Simulation summary

LDA gives a 5-layer stack of H-MoTe2 in AbA BcB CaC BcB AbA stacking (bottom-up stacking notation, uppercase anions) (remark: not checked against measurements) a cell parameter a (kept at the isolated-layer value) of 3.465 Å, a Δφ (electrostatic potential in vacuum, above minus below) of 0.0 mV and an out-of-plane dipole moment per unit area P_2D (positive upward) of 0.000 pC/m. r²SCAN+rVV10 gives a monolayer of Ga2Se2Te adopting the α-In2Se3 structure, layer sequence Se–Ga–Te–Ga–Se from top to bottom (polar starting point (bottom metal in tetrahedra, top metal in octahedra), relaxed) (remark: the polar form is unstable; another form is lower than the polar one) a lattice constant a of 3.861 Å. rev-vdW-DF2 gives MoSSe bilayer undergoing AbA BcB → AbA CaC interlayer sliding, layers Se-Mo-S (lower) and S-Mo-Se (upper) counted from the bottom (P_⊥ = 8 GPa, sites bottom → top, anions uppercase) (remark: not checked against measurements) a cell parameter a (kept at the isolated-layer value) of 3.228 Å, a change in the vacuum-to-vacuum electric potential difference, top minus bottom of 316.3 mV, a switchable P_2D (half the absolute change in vertical dipole per area) of 1.400 pC/m, a monolayer 2D elastic constant C11 of 126.2 N/m and a monolayer 2D elastic constant C12 of 28.2 N/m. LDA predicts that a bilayer of WSiGeN4 (N-Ge-N-W-N-Si-N from the bottom) on MoSi2N4 sliding from AbBcBbA BaAcAaB to AbBcBbA CbBaBbC stacking (sites lettered from the bottom, anions in capitals, strained to a common lattice) (remark: not checked against measurements) has a lattice constant a of 2.905 Å, a change in the vacuum-to-vacuum electric potential difference, top minus bottom of -100.5 mV, a switchable P_2D (half the absolute change in vertical dipole per area) of 0.445 pC/m, a sliding barrier (out of AbBcBbA BaAcAaB stacking) of 39.31 meV per unit cell, a sliding barrier per area (out of AbBcBbA BaAcAaB stacking) of 5.379 meV/Å² and a sliding barrier (out of AbBcBbA CbBaBbC stacking) of 0.34 meV per unit cell. r²SCAN+rVV10 predicts that a bilayer of GaSe-type Ga2SeTe (Se-Ga-Ga-Te from the bottom) on ZrSe2 sliding from AbC AbbA to AbC BccB stacking (stacking order: bottom → top, anions: uppercase, in-plane lattices: strained to match) (remark: not checked against measurements) has a lattice constant a of 3.854 Å, a biaxial strain ε applied to the ZrSe2 layer of 1.65 %, a biaxial strain of the GaSe-type Ga2SeTe (Se-Ga-Ga-Te from the bottom) layer of -1.54 %, a magnitude of the electrostatic potential step across a lone GaSe-type Ga2SeTe layer on this lattice of 0.336 V, a change in the vacuum-to-vacuum electric potential difference, top minus bottom of -21.2 mV and a switchable P_2D (half the absolute change in vertical dipole per area) of 0.094 pC/m.